Relaxed structures from a DFT study of a Ga vacancy near the interface of HfO2 on GaN(0001)

They can include metastable forms and reference structures, such as a clean host or a free molecule. Learned potentials proposed many of the starting structures, and made any amorphous part.

A periodic cell (Ga149H8Hf72N150O146, charge +1), relaxed in HSE06:
525
Lattice="11.037 11.47 0 -11.92 11.47 0 0.3635 -0.1144 23.3649" pbc="T T T"
O 2.911 3.77 0.01
N 6.293 11.941 0.036
N 0.667 1.767 0.091
N -2.46 2.696 0.073
N -1.212 7.932 0.07
N -10.473 10.31 0.087
N 0.978 10.344 0.083
N -5.17 11.912 0.095
N -2.932 14.14 0.118
N -6.045 14.911 0.071
N 5.335 14.952 0.112
N 2.146 15.514 0.149
N -1.664 19.393 0.102
N -0.31 4.8 0.166
N -6.603 6.443 0.246
N 4.858 6.432 0.18
N -4.475 8.664 0.238
N 7.002 8.675 0.18
N -7.322 9.368 0.246
N 4.188 9.41 0.168
N -0.948 16.255 0.161
N 1.395 18.525 0.206
N -3.4 5.682 0.301
N 1.901 7.353 0.306
N -2.114 11.003 0.279
N 9.362 11.012 0.279
N 0.174 13.268 0.254
N -3.9 17.165 0.297
N -8.183 12.459 0.406
N 3.237 12.521 0.356
Ga -2.652 9.149 0.686
Ga 2.806 10.657 0.745
Ga 0.115 19.94 0.715
Ga -3.095 20.607 0.702
Ga -0.691 2.944 0.84
Ga -3.92 3.856 0.8
Ga 0.535 8.532 0.777
Ga 5.862 10.113 0.815
Ga -8.661 10.63 0.786
Ga -3.403 12.376 0.795
Ga 8.056 12.387 0.751
Ga 4.969 13.174 0.839
Ga -4.301 15.313 0.83
Ga -7.443 16.081 0.779
Ga 3.934 16.112 0.791
Ga -2.081 17.635 0.849
Ga -1.596 6.233 0.864
Ga -5.633 10.099 0.865
Ga -11.776 11.497 0.919
Ga -0.308 11.549 0.916
Ga -6.471 13.145 0.881
Ga -1.183 14.478 0.894
Ga 0.815 16.765 0.854
Ga -4.818 6.895 0.984
Ga 6.65 6.922 0.952
Ga -7.939 7.65 0.968
Ga 3.579 7.715 1.009
Ga -9.573 13.682 0.954
Ga 1.845 13.753 0.977
N 4.477 4.611 2.736
N -2.584 9.192 2.705
N 8.894 9.198 2.701
N 2.74 10.718 2.74
N 8.043 12.295 2.712
N 0.078 19.92 2.712
N -0.78 3.07 2.769
N -3.888 3.861 2.757
N -1.675 6.146 2.782
N 0.498 8.476 2.754
N -5.647 10.02 2.814
N 5.838 10.031 2.775
N -8.739 10.715 2.771
N -11.828 11.499 2.819
N -0.36 11.491 2.838
N -3.435 12.284 2.758
N -6.51 13.061 2.81
N 4.957 13.061 2.777
N -9.617 13.783 2.846
N -1.239 14.541 2.847
N -4.324 15.335 2.787
N 4.009 16.093 2.773
N 0.918 16.833 2.805
N -2.13 17.626 2.798
N 1.394 5.373 2.895
N -4.792 6.897 2.882
N 6.683 6.907 2.856
N -7.9 7.671 2.879
N 3.618 7.693 2.9
N 1.856 13.784 2.893
Ga -2.554 2.591 3.4
Ga 2.691 4.15 3.411
Ga -0.314 4.877 3.416
Ga -3.431 5.632 3.443
Ga 1.793 7.131 3.376
Ga -1.248 7.954 3.402
Ga -4.327 8.716 3.417
Ga 7.142 8.722 3.402
Ga -7.413 9.468 3.432
Ga 4.073 9.488 3.429
Ga -10.492 10.201 3.414
Ga 0.982 10.213 3.426
Ga -2.14 10.962 3.399
Ga 9.332 10.975 3.371
Ga -5.186 11.784 3.441
Ga 6.288 11.795 3.405
Ga -8.28 12.495 3.424
Ga 3.194 12.49 3.413
Ga -3.007 14.049 3.446
Ga -6.101 14.847 3.426
Ga 5.368 14.848 3.404
Ga -3.887 17.112 3.449
Ga 1.353 18.626 3.429
Ga -1.691 19.423 3.382
Ga 0.53 1.817 3.462
Ga -6.573 6.385 3.459
Ga 4.909 6.381 3.454
Ga 0.073 13.271 3.478
Ga 2.265 15.585 3.453
Ga -0.833 16.33 3.459
N 9.342 10.968 5.33
N 0.511 1.8 5.395
N -2.566 2.564 5.357
N 2.736 4.089 5.392
N -0.396 4.851 5.399
N -3.456 5.629 5.388
N -6.557 6.392 5.401
N 4.927 6.385 5.395
N 1.822 7.174 5.384
N -1.264 7.924 5.366
N -4.336 8.688 5.377
N 7.143 8.69 5.359
N -7.422 9.444 5.382
N 4.061 9.458 5.377
N -10.519 10.198 5.367
N 0.959 10.213 5.383
N -2.142 10.964 5.364
N -5.206 11.746 5.383
N 6.277 11.751 5.351
N -8.3 12.493 5.37
N 3.178 12.493 5.363
N 0.06 13.27 5.419
N -3.015 14.032 5.403
N -6.098 14.813 5.372
N 5.376 14.816 5.357
N 2.27 15.575 5.4
N -0.824 16.329 5.41
N -3.896 17.1 5.397
N 1.374 18.618 5.385
N -1.697 19.396 5.351
Ga 0.067 0.003 5.983
Ga 2.294 2.309 5.986
Ga -0.812 3.082 6.028
Ga -3.889 3.841 5.994
Ga 4.487 4.603 6.008
Ga 1.389 5.374 5.97
Ga -1.69 6.142 6.023
Ga -4.786 6.908 6.016
Ga 6.691 6.911 6.011
Ga -7.891 7.665 6.009
Ga 3.584 7.668 5.987
Ga 0.501 8.423 6.011
Ga -2.578 9.188 6.031
Ga 8.904 9.193 6.005
Ga -5.659 9.957 6.011
Ga 5.824 9.963 5.991
Ga -8.75 10.709 6
Ga 2.726 10.712 6.003
Ga -0.379 11.475 6.009
Ga -3.447 12.239 6.027
Ga 8.039 12.246 5.988
Ga -6.533 13.018 5.99
Ga 4.945 13.017 5.967
Ga 1.843 13.768 5.984
Ga -4.338 15.312 6.019
Ga 4.044 16.078 6.004
Ga 0.939 16.84 6.035
Ga -2.133 17.619 6.027
Ga 0.057 19.891 6.019
Ga -1.256 14.549 6.053
N 2.281 2.29 7.934
N -3.885 3.827 7.946
N 4.493 4.595 7.949
N 5.812 9.939 7.94
N -8.757 10.695 7.946
N 11.101 11.463 7.933
N 8.037 12.219 7.94
N -6.533 12.997 7.934
N 4.946 12.994 7.908
N 1.836 13.75 7.928
N 4.043 16.064 7.945
N -0.813 3.06 7.998
N 1.376 5.353 7.966
N -1.707 6.134 7.986
N -4.798 6.9 7.98
N 6.686 6.901 7.972
N 3.581 7.649 7.954
N 0.477 8.408 7.975
N -2.584 9.18 7.992
N 8.903 9.181 7.965
N -5.671 9.94 7.96
N 2.716 10.692 7.952
N -0.385 11.474 7.966
N -3.456 12.22 7.983
N -1.256 14.543 8.028
N -4.341 15.297 7.971
N 0.938 16.822 7.994
N -2.138 17.599 7.986
N 3.138 19.123 7.966
N 0.05 19.869 7.974
Ga 2.725 4.079 8.535
Ga -8.302 12.488 8.533
Ga 3.178 12.487 8.524
Ga 5.373 14.779 8.526
Ga 2.279 15.527 8.544
Ga 0.527 1.761 8.564
Ga -0.391 4.864 8.615
Ga -3.472 5.62 8.594
Ga 4.907 6.381 8.575
Ga 1.813 7.141 8.581
Ga -4.351 8.688 8.64
Ga 7.138 8.689 8.613
Ga -7.427 9.429 8.601
Ga 4.052 9.421 8.574
Ga 0.937 10.191 8.563
Ga -2.132 10.951 8.642
Ga 9.357 10.95 8.619
Ga -5.232 11.71 8.601
Ga 6.264 11.716 8.551
Ga 0.086 13.245 8.594
Ga -3.039 14.002 8.601
Ga 8.45 13.994 8.576
Ga -6.118 14.778 8.565
Ga -3.908 17.09 8.591
Ga 4.462 17.852 8.59
Ga 1.384 18.608 8.616
Ga -1.717 19.376 8.647
Ga 0.505 21.662 8.558
Ga -1.28 7.905 8.661
Ga -0.825 16.342 8.658
N 0.547 1.745 10.529
N 2.752 4.058 10.489
N 4.879 6.374 10.534
N 4.043 9.404 10.537
N 0.931 10.182 10.508
N 6.27 11.701 10.493
N -8.295 12.484 10.459
N 3.2 12.467 10.451
N -6.128 14.764 10.506
N 5.377 14.766 10.452
N 2.294 15.474 10.476
N -3.928 17.076 10.542
N 0.505 21.647 10.492
N -0.412 4.849 10.622
N -3.503 5.605 10.552
N 1.782 7.12 10.567
N -1.291 7.889 10.634
N -4.366 8.696 10.596
N 7.123 8.697 10.569
N -7.436 9.426 10.558
N -2.117 10.949 10.607
N 9.376 10.943 10.582
N -5.239 11.693 10.551
N 0.103 13.244 10.573
N -3.06 13.978 10.576
N 8.439 13.956 10.552
N 4.426 17.838 10.551
N 1.368 18.58 10.589
N -1.725 19.358 10.606
N -0.821 16.334 10.67
Ga -0.807 3.016 11.047
Ga 2.713 10.698 11.039
Ga 2.328 2.271 11.053
Ga 4.509 4.58 11.13
Ga 1.41 5.289 11.092
Ga -4.828 6.911 11.126
Ga 6.67 6.904 11.094
Ga -8.77 10.716 11.075
Ga 4.963 12.994 11.089
Ga 1.914 13.709 11.132
Ga -1.272 14.511 11.074
Ga -4.388 15.293 11.095
Ga 7.115 15.267 11.06
Ga 4.036 16.014 11.086
Ga 0.042 19.898 11.136
Ga 3.544 7.64 11.166
Ga 0.474 8.433 11.158
Ga 5.787 9.976 11.193
Ga 11.142 11.422 11.216
Ga -0.35 11.452 11.201
Ga 8.005 12.14 11.167
Ga -3.493 12.157 11.177
Ga -6.551 12.983 11.159
Ga 1.033 16.741 11.158
Ga 3.125 19.137 11.205
Ga -1.782 6.124 11.318
Ga -2.606 9.172 11.35
Ga 8.889 9.17 11.327
Ga -5.705 9.954 11.29
Ga -2.21 17.608 11.32
O -0.858 2.669 12.875
O 1.809 5.191 12.929
O 6.394 6.879 12.926
H -2.633 9.269 12.907
H 8.87 9.256 12.877
O 2.595 10.847 12.859
O -8.921 10.952 12.873
O 4.978 12.851 12.894
O -1.413 14.231 12.921
O 4.218 15.691 12.89
O 1.641 16.692 12.94
O 2.369 2.388 12.963
O -5.09 6.898 12.967
O -6.647 12.859 12.961
O 2.041 13.571 13.033
O -4.471 15.237 12.972
O 7.14 15.168 12.955
O -7.246 15.945 13.046
O 0.229 19.987 13.008
O -2.143 6.186 13.122
O 3.384 7.719 13.061
O 0.666 8.547 13.075
O 5.662 10.055 13.074
O -11.552 11.399 13.086
O -0.067 11.517 13.072
O 7.891 12.033 13.106
O -3.647 12.081 13.094
O -2.61 17.703 13.115
O 2.974 19.352 13.087
O -5.785 9.942 13.17
Hf -3.204 13.946 13.92
Hf 8.41 13.886 13.88
Hf 1.166 18.401 13.896
Hf 0.596 1.715 14.009
Hf 1.531 6.947 13.969
Hf 5.223 8.215 13.971
Hf 3.529 12.266 13.981
Hf 0.138 13.416 13.983
Hf 5.865 16.533 13.968
Hf 3.057 3.95 14.117
Hf -6.315 8.037 14.22
Hf -7.937 12.139 14.211
Hf -5.555 16.65 14.17
Hf -10.175 10.055 14.336
Hf 1.127 10.26 14.27
Hf 3.028 15.699 14.53
Hf -4.533 11.022 14.647
O 4.232 17.553 14.621
Hf 6.981 11.007 14.678
O -0.422 17.372 14.739
O 6.978 8.919 14.813
O -0.039 5.973 14.935
O 4.961 6.435 14.947
O 1.039 14.908 14.983
Hf -2.395 17.527 15.027
O -2.08 3.908 15.106
Hf -2.118 6.019 15.05
O -4.622 8.944 15.081
O -9.935 12.156 15.097
O -2.932 15.526 15.11
O -1.028 1.525 15.238
O -8.3 10.283 15.158
O 1.366 3.215 15.264
O 2.573 5.57 15.337
O 2.831 10.704 15.287
O -1.59 13.255 15.321
O 5.059 15.232 15.333
O 5.16 11.83 15.397
O 0.769 12.188 15.43
O -7.973 13.929 15.415
O -4.157 5.874 15.487
O -4.206 13.111 15.522
O 3.243 13.644 15.535
O 2.006 17.289 15.462
O 1.069 19.648 15.499
O -6.328 11.786 15.568
O 7.373 13.172 15.553
O 1.726 7.921 15.709
O -0.181 9.805 15.695
O -4.364 17.752 15.701
O 4.372 8.697 15.816
O -2.856 10.718 15.82
O -5.786 15.474 15.754
O -0.512 21.538 15.801
O 8.593 10.551 15.868
O -1.95 7.739 16.195
O -7.108 8.3 16.192
Hf 0.318 16.266 16.344
O -2.174 19.261 16.309
Hf 0.807 4.845 16.434
Hf 3.635 6.968 16.461
Hf 7.803 8.596 16.592
Hf -0.953 11.538 16.602
Hf 10.232 11.484 16.626
Hf 5.313 13.637 16.593
Hf -3.491 8.973 16.748
Hf -5.864 13.631 16.712
Hf 4.193 10.53 16.806
Hf -2.378 2.956 16.924
Hf -7.239 10.284 16.893
Hf -2.448 14.429 16.912
O 6.308 10.079 16.968
Hf -9.373 13.53 17.017
O -1.756 16.459 16.952
Hf 2.641 18.481 17.001
O -2.452 5.121 17.138
Hf -0.024 8.349 17.143
O 4.835 5.528 17.242
O -5.215 10.174 17.196
Hf 1.866 13.518 17.164
Hf -0.369 19.96 17.195
O -0.242 14.55 17.327
O 2.078 15.666 17.263
O 4.29 17.203 17.338
O 0.783 1.212 17.436
O -0.398 3.677 17.541
O 2.338 4.14 17.517
O 6.753 14.789 17.457
Hf -5.105 16.772 17.469
Hf -4.633 5.438 17.595
O -4.319 14.804 17.638
O 0.287 17.914 17.55
O 0.145 6.3 17.674
O -8.352 11.895 17.707
O 2.939 11.849 17.826
O -4.394 7.439 17.887
O 6.772 7.403 17.927
O 0.444 12.23 17.941
O 1.661 20.226 17.874
O -1.102 9.961 18.01
O -2.057 12.748 18.012
O 9.314 12.75 17.983
O 5.424 12.069 18.142
O 3.906 14.126 18.115
O -7.499 14.273 18.118
O 1.473 8.93 18.219
O -1.258 21.611 18.182
O -5.837 12.376 18.407
O 3.118 6.735 18.462
O 8.171 9.398 18.616
O 4.355 9.489 18.58
Hf 3.82 4.751 18.78
Hf -1.419 5.434 18.809
O -3.386 9.542 18.792
Hf 3.381 16.066 18.804
O -3.454 17.303 18.791
O -7.048 9.709 18.873
Hf -1.473 17.181 18.855
Hf 6.307 10.352 19.017
Hf -0.011 2.154 19.079
O 2.628 18.04 19.075
O -1.276 19.17 19.133
Hf -5.152 10.531 19.235
Hf -0.43 13.548 19.249
O -3.381 5.622 19.309
O -1.499 7.455 19.266
O 5.36 16.129 19.276
O 2.115 2.376 19.37
O 1.595 14.216 19.374
O -6.101 16.329 19.397
O -1.722 3.43 19.497
Hf 2.822 8.554 19.538
O -1.66 15.225 19.491
Hf 3.798 12.447 19.626
Hf -7.622 12.687 19.594
Hf -8.611 8.755 19.731
Hf -3.64 7.581 19.817
Hf -4.139 18.995 19.761
Hf -1.81 10.332 19.902
Hf 9.606 10.379 19.875
O -9.207 10.552 20.285
O 7.834 11.485 20.282
O -0.183 0.577 20.35
O 6.295 8.8 20.402
O 2.588 10.369 20.446
O -0.585 11.874 20.45
O -5.098 8.892 20.526
O -3.585 11.577 20.46
O 5.228 11.328 20.588
O 4.987 13.792 20.748
O 3.153 4.673 20.788
O 1.26 7.301 20.759
O -6.266 11.536 20.769
O -6.405 14.019 20.771
O -0.106 9.543 20.873
O 0.937 19.242 20.92
O -2.913 20.124 20.935
O 0.175 3.089 21.037
O 3.447 16.047 20.984
O 0.876 16.463 20.979
O -1.843 17.362 21.023
O -1.332 5.607 21.118
O 3.914 7.553 21.112
O -2.456 8.758 21.134
O -7.49 7.79 21.17
O 2.383 12.752 21.241
O 7.344 14.614 21.239
O -3.845 14.811 21.192
Hf -5.526 15.786 21.233
Hf 5.616 15.771 21.181
O -0.8 21.285 21.19
O -4.72 6.389 21.322
Hf -0.712 7.658 21.261
O -0.33 14.181 21.304
O -5.018 17.879 21.282
Hf -1.064 19.27 21.302
Hf 6.561 12.602 21.38
O -8.937 12.781 21.411
Hf -1.731 3.691 21.47
Hf 1.112 11.073 21.46
Hf -10.469 11.277 21.526
Hf -4.837 12.709 21.499
Hf 1.613 14.657 21.544
Hf 2.112 3.1 21.564
Hf 2.207 17.777 21.552
Hf -1.82 15.399 21.652
Hf 2.485 6.365 21.938
Hf 5.639 7.98 22.089
Hf -5.746 7.992 22.153
H 9.805 10.89 22.632
H -1.72 10.97 22.632
N 0.957 4.857 22.717
H -3.169 5.786 22.677
H 3.495 12.499 22.709
H -3.619 17.284 22.671
H -7.908 12.433 22.755
